Calculations on BaTiH4 (R-3m) with PBEsol+DMFT (remark: doubtful: the cell's symmetry or starting geometry may have kept it from a lower structure) yield a largest lasting moment of a d shell in the paramagnet of 0.683 μB and a largest instantaneous moment of a d shell of 1.781 μB.